Simulation summary

* ordered Ba0.5Sr0.5CuSi2 (#12), 2 + 2 superlattice: GGA-PBEsol near-Fermi-level density of states (DOS, window half-width ≈ 0.4 eV) 0.390 states/eV per atom
* Sc4Ru2LiCu (P4/nmm), 2 + 2 superlattice: HSE06 hybrid DFT near-Fermi-level density of states (DOS, window half-width ≈ 0.4 eV) 0.497 states/eV per atom